When a (10-10) slab of Mn2Ga2Ge [P-3m1] (3.5 Å film) is calculated with r²SCAN, the specific surface energy is 1.2 J/m2. We ran HSE06 on the (10-10) surface of MgScNi [P-62m] (6.1 Å film) (remark: doubtful: it includes the strain energy of another functional's geometry) and found that its specific surface energy is 1.3 J/m2. When silicon substituting for arsenic (Si_As) (site 3 of 3) in Al5BN3As3 [P3m1] (1 in 12) is calculated with r2SCAN+SOC, the density of states within about 0.4 eV of the Fermi energy is 0.093 states/eV per atom. We ran r2SCAN0 on Ba3SrTa2O9 [P63/m] and found that its calculated largest eigenvalue gap in the neighborhood of the Fermi level is 6.933 eV and its calculated HOMO-LUMO energy gap ΔEHL is 6.933 eV. When BaAuIn2Si [I4mm] is calculated with r²SCAN, the unit cell dimension a is 4.661 Å and the c is 11.62 Å. When Ag12SiGeS2O16 [I-4m2] is calculated with MACE-MPA-0 (machine-learned potential), the aggregate shear-wave velocity VS is 1.846 km/s and the θD from the mean sound velocity is 253.7 K. We ran r²SCAN on MoWRh4 [P-1] and found that its average distance between W and its 12 nearest neighbours is 2.718 Å. In experiments on La2WO6 (phase not stated), the formation enthalpy is -3.233 eV/atom. When La2WO6 [P21/c] is calculated with AM05 (remark: doubtful: it includes the strain energy of another functional's geometry), the E_form is -3.1 eV atom⁻¹.